1. LaAgO2 (No. 166): GGA-PBE heat of formation -2.19 eV per atom
2. Mo3Al5 (No. 123): PET-OMAD-S (machine-learned potential) heat of formation -0.13 eV per atom